Simulation summary

a Si vacancy near the interface of SiO2 on 4H-SiC(1-100), 1.9 Å into the 4H-SiC from interface 1, at a site bonded to 4 C / HSE06 (remark: one site in one model; the defect moves or rebonds away from this site; its rebonding leaves an atom further out short of a bond; this method missed its lab check) / isotropic hyperfine constant a_iso for C1̄3 on the atom carrying the most spin, charge state +1 114.6 MHz
non-defective Ga–O bond near the interface of amorphous SiO₂ on the β-Ga₂O₃(2̄01) surface, 0.0 Å into the β-Ga2O3 from interface 1, total charge 0, reaction: Ga-O + HF → Ga-F + H-O / r2SCAN (remark: one path at one site in one model; may include a change elsewhere in the stack; not checked against measurements) / energy of the initial state with respect to the neutral site plus free HF 0.03 eV / E_FS relative to neutral site + HF(g) 0.15 eV
intermetallic AuAl₂ (space group Fm3̄m), suspended 0.48 nm diameter [100]-oriented nanowire, modeled as a periodic Al₄Au₂ cell of 6 atoms / r2SCAN / proportion of bulk bonds up to 3.12 Å long missing from the unrelaxed as-cut structure 50 % / fraction of atoms with CN < CN_bulk in the ideal bulk-truncated structure 100 %
rhombohedral Bi₂Te₃ (space group R3̄m), Taᵢ / r2SCAN+rVV10 / Bader charge of the Ta atom in charge state +5 1.53 e / Bader charge of the Ta atom in charge state +4 1.45 e / Bader charge of the Ta atom in charge state +3 1.30 e / Bader charge of the Ta atom in charge state +1 1.14 e